Calculated properties

## SiCl2 adsorbate on the NiSi(111) slab with mixed Ni–Si termination and a pre-existing Cl adlayer of 3.5 atoms/nm², A = 1.16 nm²
rev-vdW-DF2 results
closest Si(ads)–Ni(surf) contact: 2.38 Å
shortest adsorbate-surface Si-Si bond length: 2.44 Å
longest Cl–Si bond in the adsorbed species: 2.11 Å